When a PtGd(210) slab (No. 62) is calculated with r²SCAN+rVV10, the work function φ is 3.41 eV.

We ran r²SCAN+rVV10 on the (100) surface of LiTeBr4 (Cccm) and found that its work function φ is 5.78 eV.

When a Sc5Se4(100) slab (No. 87) is calculated with r2SCAN, the work function φ is 2.97 eV.

When the (121) surface of VAu4 (I4/m) is calculated with r2SCAN, the work function φ is 4.81 eV.